Calculated properties

SevenNet-l3i5 (machine-learned potential) gives W2MoGe3Si3 (space group Cm) a volume of 14.6 Å³/atom.
HSE06 gives an isolated sheet of ReVS4 (uniaxial strain εxx = +3%, x ∥ shortest lattice vector) an electron affinity of 4.63 eV.
r2SCAN predicts that TiSi2O6 (space group C2) (+1% uniaxial deformation along [010]) has a calculated band gap of 4.78 eV.
PBE predicts that NbTaK2O6 (space group P4/mmm) has a lowest optical phonon at the zone centre (negative if imaginary) of -215.7 cm⁻¹.
PBE predicts that rock-salt LaAs (space group Fm-3m) (-3.6% biaxial strain in the (001) plane, other dimensions held) has a lowest optical phonon at the zone centre (negative if imaginary) of 101.2 cm⁻¹.
rev-vdW-DF2 gives BiCrS2Br2 (space group Pmm2) a volume of 26.7 Å³/atom.
LDA predicts that WC-type ZrTe (-0.75% biaxial strain parallel to (0001)) (remark: doubtful) has a density of states within about 0.2 eV of the Fermi level of 0.133 states/eV per atom.
PBE gives Ag2YB2C (space group I4/mmm) a formation energy of -0.09 eV/atom.